Q: What does DFT-LDA give for In3GaAs4 in I4/mmm (at 0.5 GPa)?
A: The density of states within about 0.2 eV of the Fermi energy is 0.554 states/eV per atom.

Task: estimate the GGA-PBEsol result for CdRb₂Ge in Cmcm, orthorhombic.
Answer: atomic volume 36.1 Å³ per atom

Q: What does optB86b-vdW give for NbTa₅C₃ in P31m, trigonal?
A: The calculated E_gap is 0.00 eV.

Q: What does r2SCAN meta-GGA give for PtIrNi₆ in P4/mmm, tetragonal?
A: The density of states within about 0.2 eV of the Fermi energy is 1.091 states/eV per atom, the electron spin polarization in an energy window around EF is -64.05 % and the maximum site-projected spin moment is 0.950 μ_B.